Computed values

formula  symmetry  case  method  remark  result
Ni2Se3  R-3  -  PBEsol+DMFT  -  largest paramagnetic-state d-shell local moment at long times 0.151 μ_B; maximum short-time (τ = 0) d-shell moment 1.088 μ_B; quasiparticle mass enhancement factor m*/mb 1.245
Fe4Pt3  I4/mmm  -  PBEsol+DMFT  -  largest paramagnetic-state d-shell local moment at long times 2.528 μ_B; maximum short-time (τ = 0) d-shell moment 2.777 μ_B
V2MoTe6  P-1  -  PBEsol+DMFT  -  largest paramagnetic-state d-shell local moment at long times 1.088 μ_B; maximum short-time (τ = 0) d-shell moment 2.175 μ_B; quasiparticle mass enhancement factor m*/mb 1.817
CrFePt2  C2/m  -  PBEsol+DMFT  -  largest paramagnetic-state d-shell local moment at long times 2.145 μ_B; maximum short-time (τ = 0) d-shell moment 2.572 μ_B
CrTiSiC3  P3m1  -  PBEsol+DMFT  -  largest paramagnetic-state d-shell local moment at long times 1.360 μ_B; maximum short-time (τ = 0) d-shell moment 2.224 μ_B
L10 FeNi  -  under uniaxial strain of -1.2% in the [001] direction  PBEsol+DMFT  -  largest paramagnetic-state d-shell local moment at long times 2.078 μ_B; maximum short-time (τ = 0) d-shell moment 2.498 μ_B
Cr2ZrTi2CN4  Imm2  -  PBEsol+DMFT  -  largest paramagnetic-state d-shell local moment at long times 2.392 μ_B; maximum short-time (τ = 0) d-shell moment 2.829 μ_B
Ni3Bi  I4/mmm  -  PBEsol+DMFT  -  largest paramagnetic-state d-shell local moment at long times 0.122 μ_B; maximum short-time (τ = 0) d-shell moment 0.964 μ_B; quasiparticle mass enhancement factor m*/mb 1.567
Rh6PdPt  Cmmm  -  PBEsol+DMFT  -  largest paramagnetic-state d-shell local moment at long times 0.183 μ_B; maximum short-time (τ = 0) d-shell moment 1.322 μ_B; quasiparticle mass enhancement factor m*/mb 1.230
BaMn3O4  Cmmm  in the BaCu3O4 lattice  PBEsol+DMFT  -  largest paramagnetic-state d-shell local moment at long times 4.716 μ_B; maximum short-time (τ = 0) d-shell moment 4.746 μ_B
CoNi3Cu2  P3m1  -  PBEsol+DMFT  -  largest paramagnetic-state d-shell local moment at long times 0.982 μ_B; maximum short-time (τ = 0) d-shell moment 1.666 μ_B; quasiparticle mass enhancement factor m*/mb 2.237
Zr5CrN6  C2/m  -  PBEsol+DMFT  not the ground state  largest paramagnetic-state d-shell local moment at long times 2.523 μ_B; maximum short-time (τ = 0) d-shell moment 2.804 μ_B
Ru2As3N  Pm  -  PBEsol+DMFT  -  largest paramagnetic-state d-shell local moment at long times 0.084 μ_B; maximum short-time (τ = 0) d-shell moment 1.471 μ_B; quasiparticle mass enhancement factor m*/mb 1.093
TiPt2CoGe2  P-6m2  -  PBEsol+DMFT  -  largest paramagnetic-state d-shell local moment at long times 0.451 μ_B; maximum short-time (τ = 0) d-shell moment 1.654 μ_B; quasiparticle mass enhancement factor m*/mb 1.387
Mn3P  P6322  -  PBEsol+DMFT  not the ground state  largest paramagnetic-state d-shell local moment at long times 2.237 μ_B; maximum short-time (τ = 0) d-shell moment 2.786 μ_B
Ca2FeRu3Si2P2  Ima2  -  PBEsol+DMFT  -  largest paramagnetic-state d-shell local moment at long times 0.354 μ_B; maximum short-time (τ = 0) d-shell moment 1.705 μ_B; quasiparticle mass enhancement factor m*/mb 1.217
CoTiF6  Fm-3m  in the MnTiF6 lattice  PBEsol+DMFT  -  largest paramagnetic-state d-shell local moment at long times 2.920 μ_B; maximum short-time (τ = 0) d-shell moment 2.935 μ_B
MgRhF6  R-3  -  PBEsol+DMFT  -  largest paramagnetic-state d-shell local moment at long times 0.920 μ_B; maximum short-time (τ = 0) d-shell moment 1.342 μ_B
Fe5Al3  Im-3m  -  PBEsol+DMFT  -  largest paramagnetic-state d-shell local moment at long times 2.112 μ_B; maximum short-time (τ = 0) d-shell moment 2.468 μ_B
BaMnNiP2  I-4m2  +3% shear, axes [001] and [100]  PBEsol+DMFT  -  largest paramagnetic-state d-shell local moment at long times 0.641 μ_B; maximum short-time (τ = 0) d-shell moment 2.083 μ_B; quasiparticle mass enhancement factor m*/mb 1.441
LiMnI4  P2/m  -  PBEsol+DMFT  -  largest paramagnetic-state d-shell local moment at long times 4.399 μ_B; maximum short-time (τ = 0) d-shell moment 4.474 μ_B
TiFeRhGe  F-43m  on the lattice of MnFeRhGe  PBEsol+DMFT  -  largest paramagnetic-state d-shell local moment at long times 0.906 μ_B; maximum short-time (τ = 0) d-shell moment 1.820 μ_B; quasiparticle mass enhancement factor m*/mb 2.146
Cr3WTi2C6  C2/m  under uniaxial strain of -4.5% in the [010] direction  PBEsol+DMFT  -  largest paramagnetic-state d-shell local moment at long times 0.916 μ_B; maximum short-time (τ = 0) d-shell moment 2.084 μ_B; quasiparticle mass enhancement factor m*/mb 1.811
VRuCoPd  Pmmm  -  PBEsol+DMFT  -  largest paramagnetic-state d-shell local moment at long times 0.532 μ_B; maximum short-time (τ = 0) d-shell moment 1.876 μ_B; quasiparticle mass enhancement factor m*/mb 1.599